We ran GLLB-SC on MgHgZnSe<sub>3</sub> (Imm2) and found that its electron effective mass m* is 0.12 m_e.

We ran PBEsol+DMFT on VCo2Ga (P4/mmm) (P4/mmm order with 33% unlike pairs) and found that its largest persistent d-electron local moment in the paramagnet is 0.482 Bohr magnetons, its maximum short-time (τ = 0) d-shell moment is 1.869 Bohr magnetons and its quasiparticle mass enhancement 1/Z is 1.716.

When ordered Mg<sub>0.25</sub>Zn<sub>0.75</sub>S<sub>0.5</sub>Te<sub>0.25</sub>Se<sub>0.25</sub> (Pm) is calculated with HSE06, the calculated VBM–CBM gap is 2.1 eV.

We ran r²SCAN on ordered TiSi<sub>0.5</sub>Ge<sub>0.5</sub> (C2/m) and found that its shortest Ge–X distance (X in the first shell) is 2.624 Å and its longest Ge–neighbour distance in the first coordination sphere is 3.138 Å.

We ran BLYP on Ba2IrAuIn4 (Amm2) and found that its electronic density of states near the Fermi level (within about 0.2 eV) is 0.533 states/eV per atom.

We ran LDA on ε-TeI<sub>4</sub> ((001) plane strained biaxially by -2.4%) and found that its calculated min. direct gap is 1.486 eV.

We ran EAM (force field) on PtNi (Pmmn) (uniaxial strain ε = +2% along [001]) and found that its strain energy E<sub>s</sub> is 1.563 meV atom⁻¹ and its axial stress under uniaxial loading (tensile positive) is 1.944 GPa.

When SrMnGa (P4/nmm) is calculated with HSE06, the calculated VBM–CBM gap is 0.0 eV.

When Zr<sub>4</sub>P (Pm-3m) is calculated with r²SCAN, the compression modulus is 110 GPa.

We ran WC on CoPt<sub>2</sub>Fe (P4/mmm) and found that its calculated VBM–CBM gap is 0.0 eV.

We ran r²SCAN on Mo<sub>4</sub>Ru<sub>2</sub>NiAl<sub>9</sub> (P4mm) and found that its crystal density is 6.362 g/cm^3, its mean nearest-neighbour (NN) spacing is 2.570 Å, its unit-cell parameter a is 4.516 Å, its lattice constant c is 11.36 Å and its average nearest-neighbor distance at the 12-coordinate Mo site is 2.769 Å.

We ran GGA-PBEsol on MoAu<sub>3</sub> (Pmmn) and found that its crystal density is 17.24 g/cm^3, its mean nearest-neighbour (NN) spacing is 2.776 Å, its unit-cell parameter a is 4.649 Å, its b-axis length is 5.929 Å, its lattice constant c is 4.799 Å and its average nearest-neighbor distance at the 12-coordinate Au site is 2.864 Å.